The (100) surface of RhCuSe4 (space group P2/m) (9.6 Å film) was studied in GGA-PBEsol, where its density of states within about 0.2 eV of the Fermi level equals 0.539 states/eV per atom. A neutral Zn-on-Ti antisite (Zn_Ti) in tetragonal Ti-Pd-Zn compound Ti4Pd4Zn (space group I4/mmm) (27-atom cell, from the pure elements) was studied in r²SCAN, where its formation energy equals 0.0 eV. monoclinic BiMnSe3 (bismuth manganese selenide) (space group P2_1/m) was studied in GGA-PBEsol, where its lowest optical phonon at the zone centre (negative if imaginary) equals 24.80 cm⁻¹. W at the Hf position (W_Hf) in tetragonal Hf-Ni-Zn-Al compound HfNi2ZnAl4 (space group I4/mmm) (1 in 4) was studied in r²SCAN, where its substitution energy equals 1.2 eV. Within r2SCAN+rVV10, the (110) surface plane of tetragonal NiTaO4 (nickel tantalum oxide) (space group I4_1md) (11.6 Å film) is found to have a net magnetic moment of 0.2 μB/atom. A neutral Mg vacancy (V_Mg) in tetragonal Rb-Mg-Bi compound RbMgBi (space group P4/nmm) (24-atom cell) was studied in BLYP, where its net spin moment of the cell equals 0.005 μB and its largest spin moment on one atom equals 0.001 μB. Within r²SCAN, Al at the As position (Al_As) (next to 6 Cr and 3 Ti) in hexagonal TiCrAs (titanium chromium arsenide) (space group P-62m) (1 in 9) (remark: doubtful: it relaxed to a cell whose proportions differ from the given one's by over 8%) is found to have a substitution energy of -0.6 eV. Within HSE, trigonal MgCd2S2Te (space group P3m1) is found to have a lattice constant a of 4.265 Å, a lattice constant c of 10.55 Å, a density of 4.404 g/cm³, a mean distance to the nearest neighbour of 2.581 Å and a shortest distance between two atoms of 2.539 Å. Within TM, PuNiC2 (space group Amm2) is found to have a spin polarisation near the Fermi level of 74.04 % and a largest spin moment on one atom of 4.971 μB. Cu2GeS3 (space group Cmc21) was studied in SevenNet-0 (machine-learned potential) (remark: without LO-TO splitting), where its highest zone-center phonon frequency equals 358 cm-1. Within r²SCAN, a neutral Sr vacancy (next to 3 Ca and 9 Sr) in Sr3Ca5 (space group R-3m) (32-atom cell) is found to have a mean outward shift of the defect site's first shell of neighbours of -0.006 Å and a largest shift of a host atom of 0.070 Å. Within r2SCAN+D3(BJ), As at the Si position (As_Si) (8-fold site) in rhombohedral ScRh3Si7 (scandium rhodium silicide) (space group R-3c) (1 in 28) is found to have a density of states within about 0.4 eV of the Fermi level of 0.247 states/eV per atom. the (111) antifluorite K2Po surface (19.1 Å film) was studied in TASK (remark: doubtful: the result may have an error that comes from the set-up or the analysis), where its theoretical band gap equals 3.4 eV. The (010) surface plane of orthorhombic BaCaO2 (barium calcium oxide) (space group Pnma) (5.5 Å film) was studied in HSEsol, where its theoretical smallest direct gap equals 2.479 eV. An atomically thin sheet of monoclinic ZrSn2PtSe8 (zirconium tin platinum selenide) (space group C2) (2 layers) was studied in r2SCAN+rVV10, where its mean distance to the nearest neighbour equals 2.575 Å, its height between the outermost atoms equals 9.370 Å and its mean spacing of the layers equals 6.147 Å. The (100) surface of Cu3Ge (space group I4/mmm) (14.7 Å film) was studied in mBEEF, where its work function equals 4.7 eV. In the lab, Cu3Ge (Pmmn) shows a work function of 4.47 eV (epitaxial film on sapphire, average value, Kelvin probe force microscopy).